{"formula": "isolated neutral Li–Pb atom pair", "case": "state: lowest found, energy reference: free atoms", "xc": "scalar-relativistic PBE0", "remark": "not checked against measurements; lacks spin-orbit coupling, which matters here", "interaction energy (0.7 Å apart) [eV]": 157.4, "interaction energy (0.8 Å apart) [eV]": 99.89, "interaction energy (0.9 Å apart) [eV]": 64.21, "interaction energy (1 Å apart) [eV]": 42.02, "interaction energy (1.1 Å apart) [eV]": 28.05, "interaction energy (1.2 Å apart) [eV]": 19.05}